| crystal | space group | case | method | remark | result |
|---|---|---|---|---|---|
| Ni₃Si (trinickel silicide) | Pm3̄m | migration of a lattice Si atom into a neighboring V_Si site, hop length 3.46 Å, hop vector (1, 0, 0) in units of the lattice vectors a, b, c | r²SCAN + a wind-force scattering model | this method missed its lab check; may be far off, as the crystal has few carriers; not relaxed in its magnetic state; the calculated sign isn't robust; its sign is often wrong in transition metals | wind effective valence times resistivity, K, with the current parallel to the atomic jump (negative sign for a wind force along the electron flow) -11 μΩ-cm |
| isolated neutral Ca–Ni atom pair | - | most stable electronic state found | scalar-relativistic r²SCAN | - | E_HOMO at R = 0.5 Å -3.60 eV; E_HOMO at R = 0.6 Å -2.85 eV; E_HOMO at R = 0.7 Å -3.72 eV; E_HOMO at R = 0.8 Å -3.99 eV; E_HOMO at R = 0.9 Å -3.89 eV; E_HOMO at R = 1 Å -3.74 eV |